Q: What does HSE06 give for ZrCsAsS [R3m]?
A: The heat of formation is -1.25 eV/atom.

Q: What does r2SCAN+rVV10 give for BiYTeI [R3̄m]?
A: The heat of formation is -1.18 eV/atom.